Computed values

## LiAg2AsO4 (I-42m)
SevenNet-l3i5 (machine-learned potential) results
formation enthalpy: -0.98 eV/atom

## Sc2Co21B6 (Fm-3m, No. 225)
DFT (PBE) results
formation enthalpy: -0.26 eV/atom

## BiPb2NbO6 (P4/mmm, No. 123)
MACE-MPA-0 (machine-learned potential) results
formation enthalpy: -1.59 eV/atom

## DyVO4 (I41/amd)
PBE+U results
formation enthalpy: -3.22 eV/atom

## La11Co4In9 (Cmmm)
DFT (PBE) results
formation enthalpy: -0.42 eV/atom

## ordered Sc0.8In0.2N (R-3m, No. 166)
DFT (PBEsol) results
formation enthalpy: -1.62 eV/atom

## In2Ga2SSe3 (P3m1, No. 156)
PET-OMat-S (machine-learned potential) results
remark: doubtful: it includes the strain energy of another functional's geometry
formation enthalpy: -0.53 eV/atom

## HfTa3NbC5 (I4mm, No. 107)
DFT (PBEsol) results
formation enthalpy: -0.74 eV/atom

## rutile HfO2 (P42/mnm)
DFT (PBEsol) results
remark: doubtful: it includes the strain energy of another functional's geometry
formation enthalpy: -3.57 eV/atom
measured: HfO2 (phase not stated): formation enthalpy = -271.5 kcal/mol (298 K)

## In3AlP3Sb (Pmm2)
BLYP results
formation enthalpy: -0.35 eV/atom

## ordered W0.5Mo0.5S2 (P-6m2, No. 187)
rev-vdW-DF2 results
formation enthalpy: -1.08 eV/atom

## Pt2NiCu3 (P-3m1)
DFT (PBE) results
formation enthalpy: -0.06 eV/atom

## CuGaAsCl (R3m, No. 160)
r2SCAN+D3(BJ) results
remark: doubtful: it includes the strain energy of another functional's geometry
formation enthalpy: -0.10 eV/atom

## Cd2SeSO8 (Amm2, No. 38)
DFT (PBEsol) results
formation enthalpy: -1.16 eV/atom

## NaLiTa2O6 (R32, No. 155)
BLYP results
formation enthalpy: -2.90 eV/atom

## CoRu2Si6 (Immm, No. 71)
DFT (PBE) results
formation enthalpy: -0.32 eV/atom

## ordered Ge0.25Si0.75O2 (R3m, No. 160)
DFT (PBE) results
remark: doubtful: it includes the strain energy of another functional's geometry
formation enthalpy: -2.34 eV/atom

## CdHgZnS3 (P3m1, No. 156)
PBEsol+D3 results
remark: doubtful: it includes the strain energy of another functional's geometry
formation enthalpy: -0.57 eV/atom

## PbBi (R-3m)
SevenNet-0 (machine-learned potential) results
formation enthalpy: 0.03 eV/atom

## BiAsTe2 (P3m1, No. 156)
r2SCAN+rVV10 results
remark: doubtful: it includes the strain energy of another functional's geometry
formation enthalpy: -0.07 eV/atom

## Mg3Cd3S5Se (P3m1, No. 156)
PET-OMat-S (machine-learned potential) results
formation enthalpy: -1.01 eV/atom

## Ga5AlAs5P (P3m1)
DFT (PBE) results
formation enthalpy: -0.36 eV/atom

## SnSi5C6 (P3m1, No. 156)
PET-OMat-S (machine-learned potential) results
formation enthalpy: 0.01 eV/atom

## PbZnTe2 (P3m1, No. 156)
DFT (r2SCAN) results
remark: doubtful: it includes the strain energy of another functional's geometry
formation enthalpy: -0.39 eV/atom